Cs2BaW2O8 (R-3m) by r²SCAN -> density 5.75 g/cc, atomisation energy per atom 5.84 eV/atom
HfIn2Rb2O6 (C2/m, No. 12) by r²SCAN -> density 6.15 g/cc, ΔE vs. competing phases 31 meV atom⁻¹, atomisation energy per atom 4.98 eV/atom
ZrK2O2S (Cmcm, No. 63) by r²SCAN -> density 2.97 g/cc, ΔE vs. competing phases 77 meV atom⁻¹, atomisation energy per atom 5.10 eV/atom
AgLiO2 (C2/m, No. 12) by r2SCAN+rVV10 -> density 5.75 g/cc, ΔE vs. competing phases 35 meV atom⁻¹, atomisation energy per atom 3.51 eV/atom
delafossite InCuO2 by r²SCAN -> density 6.39 g/cc, ΔE vs. competing phases 21 meV atom⁻¹, atomisation energy per atom 4.32 eV/atom
WAlO4 (C2/m, No. 12), spin polarization neglected by r²SCAN -> density 7.69 g/cc, atomisation energy per atom 6.53 eV/atom; vs expt.: WAlO4 (C2/m): density = 7.69 g/cm³ (single crystal)
NpPuO6 (P-1) by r²SCAN -> density 6.78 g/cc, ΔE vs. competing phases 49 meV atom⁻¹, atomisation energy per atom 5.86 eV/atom
Mg2I3 (P-31m, No. 162) by r2SCAN+rVV10 -> density 3.86 g/cc, ΔE vs. competing phases 254 meV atom⁻¹, atomisation energy per atom 2.44 eV/atom
Cd2SnO4 (Pbam) by r²SCAN -> density 7.62 g/cc, ΔE vs. competing phases -16 meV atom⁻¹, atomisation energy per atom 3.94 eV/atom
Ni2P (Fm-3m) by GGA-PBE -> density 6.80 g/cc, ΔE vs. competing phases -22 meV atom⁻¹, atomisation energy per atom 4.84 eV/atom, density of states at the Fermi energy 0.83 per eV per atom; vs expt.: Ni2P (P-62m): density = 7.33 g/cm³ (300 K)
MgPbGe2Cl14 (P-31c, No. 163) by vdW-DF-cx -> density 2.60 g/cc
ZnBa2F6 (Cmce, No. 64) by r²SCAN -> density 5.56 g/cc, ΔE vs. competing phases -1 meV atom⁻¹, atomisation energy per atom 4.87 eV/atom